DFT results

PBE0-1/3 run on BaPd₂S₄ (P2₁/m), biaxial ε∥ = +0.8%, (001) plane finished: calculated E_gap = 3.1 eV
r2SCAN meta-GGA run on Nb2RuPt3Si4 (P-4m2), at 15 GPa finished: reflectance at 589 nm = 51.95 %, n(589 nm) = 3.979, extinction coefficient at 589 nm = 2.887, n(193 nm) = 2.022, extinction coefficient at 193 nm = 2.072
HSE06 hybrid DFT run on Ti₂AlO₅ (Cmcm) finished: mean density of states in a window of roughly ±0.4 eV centred on EF = 0.154 states/eV per atom
r2SCAN meta-GGA run on Ga₅AlSb₃As₃ (P3m1) finished: bulk modulus B = 60 GPa
HSE06+D3(BJ) run on C22H12N2O2S (P-1) finished: calculated E_gap = 1.6 eV
HSE06 hybrid DFT run on Sc₂BiSbO₆ (R3) finished: calculated E_gap = 4.4 eV
SCAN run on CoNiAl₂ (Fm3̄m), constrained to the NiAgAl₂ lattice finished: net spin moment = 0.4 μB per atom
HSEsol run on SrMnSn (P4/nmm) finished: max. atomic spin moment ms = 4.319 Bohr magnetons
DFT-LDA run on Si₈Ge₃C₃Sn₂ (Pm), external pressure of 3 GPa finished: mean density of states in a window of roughly ±0.4 eV centred on EF = 0.122 states/eV per atom
r2SCAN meta-GGA run on LaTiP2 (R-3m) finished: unit-cell parameter a = 3.854 Å, c-axis lattice parameter = 19.29 Å, volumetric mass density = 4.993 g/cm^3, average nearest-neighbour interatomic distance = 2.669 Å
SevenNet-0 (machine-learned potential) run on LiAcFeH₆ (P3m1), -1% strain applied along the [0001] axis finished: mean atomic volume = 10 Å³/atom
r2SCAN meta-GGA run on Au2CdGeSe3Te (Cm) finished: volumetric mass density = 7.199 g/cm^3, average nearest-neighbour interatomic distance = 2.493 Å, unit-cell parameter a = 8.660 Å, b lattice parameter = 8.445 Å, c-axis lattice parameter = 7.301 Å, angle β between the conventional lattice vectors a and c = 125.4 deg
r2SCAN+rVV10 run on CAuClSe (Cmcm) finished: calculated minimum direct band gap = 2.282 eV
r2SCAN meta-GGA run on Li₃ClI₂ (Imm2) finished: mean atomic volume = 28 Å³/atom
PET-OMat-S (machine-learned potential) run on ScGe₃ (P6₃/mmc) finished: min. optical phonon freq. at Γ (imag. as negative) = 51.88 cm^-1
HSE06 hybrid DFT run on TaRh (P2₁/m) finished: mean atomic volume = 16 Å³/atom
r2SCAN meta-GGA run on Ba₃Hf₂S₇ (I4/mmm), sheared by +2.4% between the [110] and [001] axes finished: hole effective mass (harmonic mean over directions) = 0.814 m₀, strain energy = 1.283 meV per atom, shear stress component = 0.650 GPa
DFT-LDA run on V2Al (Cmcm) (remark: doubtful: it includes the strain energy of another functional's geometry) finished: relative energy vs. the I4/mmm polymorph = 42.06 meV per atom
GGA-PBEsol run on Cd3HfRh8 (P3m1) finished: C33 = 327.3 GPa, C44 = 29.75 GPa, polycrystalline Poisson's ratio ν (Hill average) = 0.368, longitudinal wave velocity of the polycrystalline aggregate = 4.867 km s⁻¹, polycrystalline transverse sound velocity = 2.221 km s⁻¹, Debye temperature from elastic constants = 297.2 K
r2SCAN meta-GGA run on copper indium ditelluride (I4̄2d) finished: Voigt–Reuss–Hill shear modulus = 21.69 GPa, polycrystalline Young's modulus (Hill) = 56.73 GPa, C11 = 67.21 GPa, C12 = 40.51 GPa, C13 = 40.04 GPa; vs measured: Young's modulus = 64 GPa (chalcopyrite, ultrasound)
GGA-PBEsol run on chalcopyrite lithium gallium ditelluride (remark: doubtful) finished: effective mass of electrons = 0.50 m₀
HSE12s run on rutile vanadium(IV) oxide (P4₂/mnm), sheared by +3.38% between the [110] and [001] axes (remark: doubtful: the cells may be in different spin or electronic states, so their differences needn't come from the stated change) finished: max. atomic spin moment ms = 0.909 Bohr magnetons
HSE06+D3 run on ZrTiSnS₆ (R3̄), R3̄-ordered, unlike-pair fraction 0% finished: energy difference ΔE with respect to the R3 ordered configuration = -9.564 meV per atom
MACE-MPA-0 (machine-learned potential) run on MgLa₂CoAu (P4/mmm) finished: mean atomic volume = 27 Å³/atom
GGA-PBEsol run on Mg₂ZrGeO₆ (R3) finished: mean atomic volume = 11 Å³/atom
HISS run on Ru6Cu2IrCo6 (Cm), -1.6% uniaxial strain along [001] (remark: not the ground state) finished: net spin moment = 1.5 μB per atom
GGA-PBEsol run on PbTi₂SnO₆ (Amm2), -1% strain applied along the [100] axis finished: calculated minimum direct band gap = 1.195 eV
GGA-PBEsol run on Sr₂ZrPbO₆ (P2₁/c) finished: calculated minimum direct band gap = 2.624 eV
PBEsol+D3(BJ) run on C₁₆H₁₁ITe (P1) (remark: doubtful: it includes the strain energy of another functional's geometry) finished: ΔEf = 0.1 eV/atom
SevenNet-0 (machine-learned potential) run on PbCrF₄ (C2/m) (remark: without LO-TO splitting) finished: highest phonon wavenumber at q = 0 (without LO–TO splitting) = 427 cm^-1
r2SCAN meta-GGA run on NiCr₂SnO₆ (R3), biaxial ε∥ = -1.5%, (112̄0) plane finished: unit-cell parameter a = 5.073 Å, c-axis lattice parameter = 13.55 Å, volumetric mass density = 6.142 g/cm^3, average nearest-neighbour interatomic distance = 1.973 Å, minimum first-shell distance around Sn = 2.014 Å, maximum first-shell Sn–neighbour separation r_max = 2.140 Å
r2SCAN meta-GGA run on Hf₅Ge₃ (P6₃/mcm), external pressure of 16 GPa finished: relative volume change = -8.851 %